Calculated properties

## RuO2 (C2/m)
vdW-DF-C09 results
ΔEf: -1.22 eV/atom
experimental value: RuO2 (P42/mnm): formation enthalpy -72.8 kcal/mol (298 K)

## orthorhombic MgPb2SSe2 (Imm2)
hybrid DFT (HSE06) results
atomic volume: 25.5 A^3/atom

## inverse Heusler Fe2CoSi (F-43m), (110) surface, 5.9 Å film
r²SCAN+rVV10 results
specific surface energy: 2.62 J m⁻²

## trigonal Mo2CrRuN4(11-20) (P3m1), 7.0 Å thick
MS-B86bl results
vacuum work function: 4.17 eV

## cubic VMo(110) (Pm-3m), 10.7 Å thick
r²SCAN+rVV10 results
density of electronic states g(E) within roughly 0.2 eV on either side of the Fermi level: 0.865 states/eV per atom

## keutschite (AgCu2AsS4), neutral hydrogen in an interstitial position, vs. pure elements, 40 atoms/cell
DFT (PBEsol) results
energy of formation: 0.70 eV

## TiMn2S6, neutral sulfur-site vacancy (next to 3 Mn) in a sheet, vs. pure elements, 27 atoms/cell
MACE-MPA-0 (machine-learned potential) results
energy of formation: 0.99 eV

## NbCo4Ni (F-43m), W substituting for Nb, 1 in 4
mBEEF results
remark: doubtful: it includes the strain energy of another functional's geometry
ΔE_sub: 0.96 eV

## trigonal BaCaCu2Si2 (P-3m1)
DFT (PBEsol) results
atomic volume: 21.9 A^3/atom

## tetragonal NbAu(110) (P4/mmm), 12.0 Å thick
hybrid DFT (HSE06) results
density of electronic states g(E) within roughly 0.2 eV on either side of the Fermi level: 0.540 states/eV per atom

## TlCu3Se2, (100) film, about 14 Å thick
hybrid DFT (HSE06) results
ionization energy: 4.35 eV

## orthorhombic Cd3ZnS2Te2 (Pmm2), phosphorus substitutional on tellurium (next to 2 Cd and 2 Zn), site fraction 1/8
DFT (r2SCAN) results
calculated max. energy gap near EF: 0.900 eV
calculated gap between the highest occupied and lowest unoccupied levels: 0.000 eV

## orthorhombic Yb2AgAuIn4 (Amm2)
AM05 results
remark: doubtful: it includes the strain energy of another functional's geometry
ΔEf: -0.52 eV/atom

## Mg2PtAg3O6, (010) surface slab, ~14 Å slab cut parallel to {11-20} of the hexagonal parent structure, with Ba occupying the outermost Mg sites
DFT (LDA) results
density of electronic states g(E) within roughly 0.2 eV on either side of the Fermi level: 0.582 states/eV per atom

## cubic Cu3CaYS4 (P-43m)
PET-OMAD-S (machine-learned potential) results
ΔEf: -0.85 eV/atom

## CoPt2Ni9 (P-3m1)
MACE-MPA-0 (machine-learned potential) results
bulk modulus K: 218 GPa

## BaSr2Mg2In2 (R-3m), (11-20) surface, 7.8 Å film
hybrid DFT (HSE06) results
remark: doubtful: it includes the strain energy of another functional's geometry
specific surface energy: 0.63 J m⁻²

## tetragonal InGa2As2Sb(100) (I-4m2), 10.5 Å thick
hybrid DFT (HSE06) results
calculated VBM–CBM gap: 1.06 eV

## monoclinic Pd8SbSe2(110) (C2/m), 7.7 Å thick
r²SCAN+SOC results
vacuum work function: 4.69 eV

## trigonal Ti2Ni3Cu (P-3m1), neutral nickel-on-titanium antisite defect, 36-atom simulation cell
DFT (PBEsol) results
remark: doubtful: a reported test of magnetic order or of stability may not show what is said of it
density of electronic states g(E) within roughly 0.4 eV on either side of the Fermi level: 0.801 states/eV per atom

## orthorhombic LaIrZn (Imma)
BEEF-vdW results
atomic volume: 19.9 A^3/atom

## rhombohedral RuCoNi2(10-10) (R-3m), 4.4 Å thick
optPBE-vdW results
density of electronic states g(E) within roughly 0.2 eV on either side of the Fermi level: 1.822 states/eV per atom
spin polarization around the Fermi energy: -30.23 %
largest on-site spin moment: 1.814 Bohr magnetons

## Ti2TlC (P63/mmc), Si substituting for C, 1 in 8
DFT (r2SCAN) results
density of electronic states g(E) within roughly 0.4 eV on either side of the Fermi level: 0.396 states/eV per atom

## trigonal Sr3PtGa3Ge2 (P31m), neutral strontium-site vacancy, vs. pure elements, 27 atoms/cell
DFT (r2SCAN) results
energy of formation: 2.89 eV